Task: estimate the RPBE//rev-vdW-DF2 result for surface-bound SiH on the Si-terminated (112) plane of tetragonal-phase MoSi2 (in-plane cell area 1.24 nm²) (remark: not checked against measurements; the surface itself rearranges).
Answer: mean energy of formation per adsorbate from SiH4(g) and H2(g) at 13.7 per nm² 0.30 eV

Task: estimate the RPBE//rev-vdW-DF2 result for atomic Br adlayer on Mo(111) (in-plane cell area 1.2 nm²) (remark: lies above a mixture of thinner and denser layers in rev-vdW-DF2).
Answer: mean formation energy per adsorbate at 2.5 per nm², against Br2(g) -2.46 eV

Q: What does RPBE//rev-vdW-DF2 give for atomic H adlayer on Ni/Si-terminated NiSi(111) (in-plane cell area 1.16 nm²) (remark: not checked against measurements)?
A: The mean formation energy per adsorbate at 0.9 per nm², against H2(g) is -0.53 eV, the mean formation energy per adsorbate at 2.6 per nm², against H2(g) is -0.53 eV, the mean formation energy per adsorbate at 5.2 per nm², against H2(g) is -0.32 eV, the mean formation energy per adsorbate at 7.8 per nm², against H2(g) is -0.17 eV, the mean formation energy per adsorbate at 13.0 per nm², against H2(g) is -0.07 eV and the mean formation energy per adsorbate at 15.5 per nm², against H2(g) is 0.00 eV.

Q: What does rev-vdW-DF2 give for atomic C adlayer on Al/Rh-terminated RhAl(110) (in-plane cell area 1.01 nm²) (remark: not checked against measurements)?
A: The mean energy of formation per adsorbate from CH4(g) and H2(g) at 1.0 per nm² is 2.84 eV, the mean energy of formation per adsorbate from CH4(g) and H2(g) at 4.0 per nm² is 2.97 eV and the mean energy of formation per adsorbate from CH4(g) and H2(g) at 5.9 per nm² is 3.20 eV.

Task: estimate the rev-vdW-DF2 result for an adlayer of tmm on Ru(10-15) (1.35 nm² cell, tmm: trimethylenemethane).
Answer: mean energy of formation per adsorbate from CH4(g) and H2(g) at 0.7 per nm² 1.90 eV, mean energy of formation per adsorbate from CH4(g) and H2(g) at 1.5 per nm² 1.98 eV, mean energy of formation per adsorbate from CH4(g) and H2(g) at 3.0 per nm² 2.19 eV and mean energy of formation per adsorbate from CH4(g) and H2(g) at 3.7 per nm² 2.58 eV

Task: estimate the rev-vdW-DF2 result for a MeCp overlayer on Ir(111) (in-plane cell area 1.03 nm²) (remark: not checked against measurements).
Answer: mean energy of formation per adsorbate from CH4(g) and H2(g) at 1.0 per nm² 4.09 eV, mean energy of formation per adsorbate from CH4(g) and H2(g) at 1.9 per nm² 4.26 eV and mean energy of formation per adsorbate from CH4(g) and H2(g) at 2.9 per nm² 4.58 eV

Q: What does optB88-vdW//rev-vdW-DF2 give for NH-covered Si-terminated ZrSi2(021) (c < a < b setting) (in-plane cell area 0.92 nm²) (remark: not checked against measurements; the surface itself rearranges; may be far too high, as forms that rebuild the surface were set aside)?
A: The mean energy of formation per adsorbate from NH3(g) and H2(g) at 15.3 per nm² is -0.46 eV and the mean energy of formation per adsorbate from NH3(g) and H2(g) at 16.4 per nm² is -0.39 eV.

Task: estimate the r2SCAN+rVV10//rev-vdW-DF2 result for atomic H adlayer on Al-terminated RuAl(100) (in-plane cell area 1.07 nm²) (remark: not checked against measurements).
Answer: mean formation energy per adsorbate at 0.9 per nm², against H2(g) -0.10 eV, mean formation energy per adsorbate at 13.0 per nm², against H2(g) -0.27 eV, mean formation energy per adsorbate at 16.7 per nm², against H2(g) -0.27 eV, mean formation energy per adsorbate at 20.5 per nm², against H2(g) -0.28 eV, mean formation energy per adsorbate at 22.3 per nm², against H2(g) -0.25 eV and mean formation energy per adsorbate at 23.3 per nm², against H2(g) -0.23 eV